Simulation summary

the monoanion [VCl6]⁻ in water solution (octahedral, singlet) was studied in B3LYP-D4/C-PCM with no outer waters, where its bond length from V to Cl equals 2.278 Å.

Within B3LYP-D4/C-PCM with no outer waters, the monoanion [VOCl(OH)2(H2O)]⁻ in water solution (trigonal bipyramidal, doublet) is found to have a bond length from V to Cl of 2.392 Å, a bond length from V to oxo of 1.618 Å, a bond length from V to hydroxide of 1.893 Å and a bond length from V to water of 2.143 Å.

[VCl(OH)(H2O)4]⁺ in aqueous solution (octahedral, triplet) was studied in B3LYP-D4/C-PCM with no outer waters, where its bond length from V to Cl equals 2.339 Å, its bond length from V to hydroxide equals 1.831 Å, its shortest bond length from V to water equals 2.106 Å and its longest bond length from V to water equals 2.143 Å.

Within B3LYP-D4/C-PCM with no outer waters, [VOCl(OH)(H2O)2](aq) (distorted trigonal bipyramidal, doublet) is found to have a bond length from V to Cl of 2.334 Å, a bond length from V to oxo of 1.595 Å, a bond length from V to hydroxide of 1.863 Å, a shortest bond length from V to water of 2.075 Å and a longest bond length from V to water of 2.085 Å.